DFT results

With PBEsol+DMFT, we obtain for Cd₃MnSe₄ (P4̄2m, tetragonal) a largest long-lived d-shell local moment in the paramagnetic state of 4.786 μB and a highest instantaneous on-site magnetic moment of the d electrons of 4.808 μB.
With r²SCAN+SOC, we obtain for PbNi₃ (Pm3̄m, cubic) (on the lattice of Pt3Pb) a magnetic moment per atom of 0.43 μB per atom.